Calculated properties

In-Ga-O in the amorphous phase (In:Ga at. ratio 1:2), O atom (of a hydroxyl; neighbours Ga at 1.96 Å (which has 4 O), Ga at 2.23 Å (5 O), In at 2.38 Å (6 O); H at 0.970 Å; 0.97 Å from the defect) at an O vacancy holding two H (charge +2; as one H on metal and a hydroxyl; the missing O was bonded to 3 Ga; nearest metals Ga at 1.8 Å, Ga at 2.3 Å, Ga at 2.7 Å, Ga at 3.0 Å and Ga at 3.0 Å) by r2SCAN ΔSCF (remark: a learned potential made the glass; without the cell's charged background, about 0.2 eV higher per unit of positive charge) -> E_B(O 1s) − ⟨E_B(O 1s, defect-free film)⟩ 1.41 eV
antiferrodistortive SrTiO3, Os dopant on a Ti site (OsTi), spin-polarized, total moment 2 μB at charge state 0 and 1 μB at charge state -1 by DFT (r2SCAN) (remark: the carrier changes its orbital on the way; depends on the cell's size; may include a distortion of the host itself; from an extrapolated curve; such barriers missed their lab check, and real ones can be far lower) -> classical h⁺ capture barrier (CCD curve crossing, q_initial = -1) 1.12 eV
Ga at the Σ17 (410) symmetric tilt grain boundary ([001] tilt axis) in fcc Cu, solute on the Cu site 1.1 Å away from the interface plane, boundary area of 0.79 nm² per solute atom by DFT (r2SCAN) (remark: this method missed its lab check) -> segregation energy relative to a substitutional site in bulk Cu (negative = favorable segregation) -0.17 eV
the reaction Rh(CH2CHCH2)3* → Rh(CH2CHCH2)2* + CH2CHCH2* on Rh(211) precovered with 2.2 CH2CHCH2 per nm², 1.78 nm² cell by harmonic transition-state theory on rev-vdW-DF2 (remark: this method missed its lab check on clean surfaces' barriers; no saddle, as the path falls straight to the products; may be too fast, as any rise to the separated fragments isn't counted) -> log10 of the forward rate constant in s⁻¹ at 200 °C 12.2, log10 of the forward rate constant in s⁻¹ at 300 °C 12.3, log10 of the forward rate constant in s⁻¹ at 400 °C 12.4, log10 of the reactive sticking coefficient at 300 °C, neglecting site blocking by the layer 0.0